Simulation summary

Formula & Symmetry & System & Functional & κ_C/(κ_P + κ_C) at room temperature (phonon BTE, HSE06, mass substitution on one element) [%] & HSE06-BTE ratio of four-phonon to total scattering for heat-conducting modes at room temperature, with the mass of one atomic species altered [%] & Median mean free path for heat conduction at room temperature from the phonon Boltzmann equation with HSE06 and a modified mass for one element [nm] & a-axis phonon thermal conductivity κ_ph at room temperature from HSE06 Boltzmann transport with one element's mass artificially changed [W/(m·K)] & κ_L along b at room temperature (BTE, HSE06, one element's mass modified) [W/(m·K)] & HSE06 phonon thermal conductivity in the c direction at room temperature from the Boltzmann transport equation with the mass of one atomic species changed [W/(m·K)] \\
\hline
GaO3Sc & C2/m & temperature: 300, mass of: Sc, mass: 69.7 & Boltzmann equation in the hybrid HSE06, with Sc's mass set to 69.7 & 1.22 & 3.7 & 80.4 & 15.18 & 31.74 & 18.11 \\